Computed values

Within HSE06 hybrid DFT, the (0001) surface of NiSn3 (P63/m) (7.9 Å film) is found to have a work function of 4.10 eV.
Ag2Cu4AsPS8 (Pm) was studied in r2SCAN meta-GGA, where its mean electron mass equals 0.25 m_e.